optB88-vdW run on Nb₂O₅ (diniobium pentoxide) (#11), free-standing 2D crystal, 2 layers finished: energy of cleavage = 0.65 J m⁻²
PET-MAD-S 1.6+D3(BJ) (machine-learned potential) run on YLuCl₆ (#5), free-standing 2D crystal, 1 layer finished: energy of cleavage = 0.16 J m⁻²
rVV10 run on GeSb₂SeTe₃ (#160), free-standing 2D crystal, 1 layer finished: energy of cleavage = 0.51 J m⁻²
DFT-LDA run on ordered MoS₀.₅Se₁.₅ (#12), free-standing 2D crystal, 1 layer finished: energy of cleavage = 0.32 J m⁻²
DFT-LDA run on ordered InSe₀.₅S₀.₅ (#160), free-standing 2D crystal, 2 layers finished: energy of cleavage = 0.25 J m⁻²
DFT-LDA run on ordered Sn₀.₅Ge₀.₅S (#26), free-standing 2D crystal, 3 layers finished: energy of cleavage = 0.65 J m⁻²
PBE+D3 run on InGaSSe (P3m1), sheet, 2 layers finished: energy of cleavage = 0.29 J m⁻²
PBE+D3(BJ) run on ZnTiSb₂ (#160), free-standing 2D crystal, 4 layers finished: energy of cleavage = 0.59 J m⁻²
rev-vdW-DF2 run on ordered GeS₀.₅Se₀.₅ (#26), free-standing 2D crystal, 3 layers finished: energy of cleavage = 0.51 J m⁻²
rev-vdW-DF2 run on orthorhombic germanium(II) selenide, free-standing 2D crystal, 3 layers (remark: doubtful) finished: energy of cleavage = 0.47 J m⁻²
PET-MAD-S 1.6+D3(BJ) (machine-learned potential) run on MoSSe (#6), free-standing 2D crystal, 1 layer finished: energy of cleavage = 0.48 J m⁻²
PBE+D3(BJ) run on NbSnSeS₃ (#6), free-standing 2D crystal, 1 layer finished: energy of cleavage = 0.40 J m⁻²